According to DFT (r2SCAN), an O atom (bonded to 3 In and 1 Ga; 3.38 Å from the defect) at interstitial H (charge -1; as a hydroxyl; nearest metals In at 2.1 Å, In at 2.4 Å, In at 2.4 Å, In at 2.7 Å and In at 2.8 Å) in a-InGaO (In:Ga = 2:1) (remark: not checked against measurements; a learned potential made the glass; the structure isn't a minimum in HSE06; it may ionize in a larger cell; metals trap two of the electrons, and in HSE06 such forms are almost never as stable as charge +1; without the cell's charged background, about 0.2 eV higher per unit of positive charge; with the core hole its sign may differ) has a ΔE<sub>B</sub>(O 1s, initial state) with respect to the pristine-film O average of 0.32 eV and an initial-state O 1s core-level shift (CLS) from the same atom's binding energy in the pristine structure of -0.02 eV.
At the DD-RSH-CAM level, the point defect Au<sub>Zn</sub> in MgZn<sub>3</sub>Se<sub>4</sub> [P-43m] (atomically ordered alloy) (remark: spin-orbit coupling matters here, and is left out; less sure for a partly filled d or f shell; a lower state may be missing; this method missed its lab check) shows an E(0/+) - E<sub>VBM</sub> of 0.42 eV, an E<sub>CBM</sub> - E(0/+) of 2.95 eV, an E(−/0) - E<sub>VBM</sub> of 1.14 eV and an E<sub>CBM</sub> - E(−/0) of 2.23 eV.
At the hybrid DFT (HSE06) level, an O vacancy near the interface of Al2SiO5 on GaN(0001) (5.0 Å into the amorphous Al2SiO5 from interface 1, the Ga face, (0001), of GaN against Al2SiO5, at a site bonded to 2 Al + 1 Si, Fermi level at the VBM of GaN, against O2 molecules) (remark: one site in one model; not checked against measurements) shows a formation energy of the +1 charge state of 3.69 eV and a formation energy of the 0 charge state of 5.67 eV.
According to RPBE on rescaled r2SCAN geometries, a free-standing 0.65 nm thick (0001) film of Os (osmium) [P6<sub>3</sub>/mmc] (slab of 3 atomic layers, ordered F adlayer (7.7 atoms/nm²) on the top surface, 300 K, transport along [1-100]) (remark: not checked against measurements) has a ballistic conductance per unit width at E − E<sub>F</sub> = -0.2 eV of 9.70 G₀/nm, a ballistic conductance per unit width at E − E<sub>F</sub> = -0.1 eV of 9.33 G₀/nm, a ballistic conductance per unit width at E − E<sub>F</sub> = +0.1 eV of 9.61 G₀/nm and a ballistic conductance per unit width at E − E<sub>F</sub> = +0.2 eV of 9.80 G₀/nm.
According to DFT (LDA), monolayer CuInP<sub>2</sub>Se<sub>6</sub> in the CuInP<sub>2</sub>S<sub>6</sub> structure (biaxial strain ε = +2%, optimized from a polar starting geometry, P↑) (remark: not checked against measurements) has a VBM energy with the top-side vacuum level set to zero of -5.693 eV and a CBM energy referenced to the top-surface vacuum level of -4.794 eV.
At the CCSD(T) with measured sublimation enthalpies level, the reaction Cu(P(CH3)3)Cp(g) + 23/2 O3(g) → Cu(s) + P(CH3)3(g) + 4 CO2(g) + CO(g) + 23/2 O2(g) + 5/2 H2O(g) shows a reaction enthalpy at 298 K of -42.73 eV.
At the PBEsol on r2SCAN geometries level, an excess In atom in non-crystalline W<sub>39</sub>Si<sub>23</sub>N<sub>38</sub> (inserted into the largest voids, then relaxed, average over sites) (remark: not checked against measurements; a learned potential made the glass) shows an insertion energy relative to bulk In of 0.50 eV.
According to r2SCAN on HSE06 geometries, Cr on Zr's site in monoclinic ZrO2 [P21/c] (charge +1, spin 1/2, about C1 symmetry, nucleus: Zr with 7 O at 2.03 to 2.30 Å, 3.13 Å from the atom with the most spin) has a Voronoi spin population of the atom of 0.006 electrons.
At the hybrid DFT (HSE06) level, V_O–N complex near the a-ZrO<sub>2</sub>/a-Al<sub>2</sub>O<sub>3</sub> interface (z = 0.1 Å into amorphous Al<sub>2</sub>O<sub>3</sub>, with z = 0 at interface 1) (remark: one site in one model) shows a total spin moment in charge state +3 of 0.00 Bohr magnetons, a closest-neighbor bond length of the N atom, to O, charge state +3 of 1.387 Å and a Q(N) from IAO analysis, charge state +3 of -0.15 e.
According to r2SCAN with HSE06 band edges, Gd on Be's site in wurtzite BeO [P63mc] (remark: the carriers may be the host's own; this method missed its lab check on levels) has a zero-phonon energy for hole capture at a centre of charge 0 of 7.81 eV, a relaxation energy for hole capture in charge state 0 of 1.08 eV, an average phonon energy ⟨ħω⟩ for hole trapping at a defect of charge 0 of 104 meV, a HR factor S, lower limit (h⁺ capture, charge state 0) of 10.4, a classical hole capture barrier (q = 0) of 10.43 eV and a luminescence band width at 300 K for capture of a hole by the defect with charge 0 of 0.81 eV.
At the r2SCAN with a full core hole level, an O atom (neighbours Zn at 1.94 Å (which has 3 O), Zn at 2.00 Å (4 O), Zn at 2.00 Å (4 O), Zn at 2.09 Å (4 O); 2.35 Å from the defect) at an O vacancy (charge +2; the missing O was bonded to 4 Zn; nearest metals Zn at 2.0 Å, Zn at 2.4 Å, Zn at 2.4 Å, Zn at 2.5 Å and Zn at 3.2 Å) in a-InZnO (In:Zn = 1:5) (convolved with a 1 eV broadening function, energies calibrated on the observed peak of ZnO) (remark: not checked against measurements; a learned potential made the glass; includes a lasting rearrangement of the glass) shows a σ<sub>peak</sub> (O K-edge absorption, 1st of 3 peaks) of 0.99 Mb, an O K-edge XANES peak height (absolute cross section, 2nd of 3 peaks) of 0.83 Mb and an O K-edge absorption cross section at the 3rd of 3 peaks of 0.45 Mb.
At the r2SCAN+rVV10 with PBEsol's Born charges and ε∞ level, rutile TiO2 ((101) film clamped to the lattice of SnO2, space group P1, the ideal rutile cell's axes, single domain at 0 K and fixed strain) (remark: this method missed its lab check; functionals disagree on how polar it is; the cell is polar, so this may be a frozen ferroelectric's response; undoped rutile TiO2 comes out much too soft) shows a lowest principal static k-value of 78.4, an intermediate principal value of the static permittivity tensor of 102 and a static dielectric constant ε<sub>s</sub> (largest principal component) of 237.